Within r2SCAN, LaAgSb<sub>2</sub> [P4/nmm] is found to have an electronic density of states near the Fermi level (within about 0.2 eV) of 0.203 states/eV per atom.

Within HSE06, DyCuP<sub>2</sub> [I-4m2] is found to have an electronic density of states near the Fermi level (within about 0.2 eV) of 0.199 states/eV per atom, an electron spin polarization in an energy window around E<sub>F</sub> of -0.32 % and a maximum local spin moment of 5.031 Bohr magnetons.

Ca<sub>2</sub>MgRh<sub>2</sub> [Immm] was studied in LDA, where its electronic density of states near the Fermi level (within about 0.2 eV) equals 0.515 states/eV per atom.

Within vdW-DF3-opt1, AuRhIn<sub>2</sub> [P4/mmm] (with the lattice vectors of IrRhIn<sub>2</sub>) is found to have an electronic density of states near the Fermi level (within about 0.2 eV) of 0.397 states/eV per atom and an average electron speed at the Fermi level of 7.531 10⁵ m/s.

Within HSE06, Nb<sub>5</sub>Cu [Cmmm] is found to have an electronic density of states near the Fermi level (within about 0.2 eV) of 0.838 states/eV per atom.

CaGeSi [Imma] was studied in rVV10, where its electronic density of states near the Fermi level (within about 0.2 eV) equals 0.375 states/eV per atom.

beta-Sn [I41/amd] (+1.6% biaxial strain in the (100) plane, other dimensions held) was studied in HSE06, where its electronic density of states near the Fermi level (within about 0.2 eV) equals 0.429 states/eV per atom, its average electron speed at the Fermi level equals 14.04 10⁵ m/s, its energy relative to the unstrained structure equals 5.185 meV atom⁻¹ and its mean in-plane normal stress in the tension-positive convention equals 1.711 GPa.

Within LDA, LaAg2Al2 [I4/mmm] is found to have an electronic density of states near the Fermi level (within about 0.2 eV) of 0.633 states/eV per atom.

BaIn2Ga2 [I4/mmm] (+2.4% biaxial strain in the (110) plane) was studied in OFR2, where its electronic density of states near the Fermi level (within about 0.2 eV) equals 0.257 states/eV per atom, its energy relative to the unstrained structure equals 9.078 meV atom⁻¹ and its mean in-plane normal stress in the tension-positive convention equals 2.166 GPa.

Ba<sub>2</sub>Ag [I4/mcm] was studied in r2SCAN, where its electronic density of states near the Fermi level (within about 0.2 eV) equals 1.077 states/eV per atom, its Drude ħω_p (rms average over x, y and z) equals 3.049 eV, its ħω_p,ab equals 2.889 eV, its c-axis unscreened plasma energy equals 3.347 eV, its directionally averaged resistivity–mean free path product equals 21.40 10⁻¹⁶ Ω m² and its resistivity–mean free path product in the basal plane equals 23.91 10⁻¹⁶ Ω m².

Mo<sub>6</sub>IrPt [P4/mmm] was studied in HSEsol, where its electronic density of states near the Fermi level (within about 0.2 eV) equals 0.707 states/eV per atom.

Y<sub>4</sub>Au<sub>3</sub>Li [P4/mmm] (ε<sub>biax</sub> = -1.2% in the (001) plane) was studied in HSE06, where its electronic density of states near the Fermi level (within about 0.2 eV) equals 0.463 states/eV per atom, its energy relative to the unstrained structure equals 3.201 meV atom⁻¹ and its mean in-plane normal stress in the tension-positive convention equals -1.741 GPa.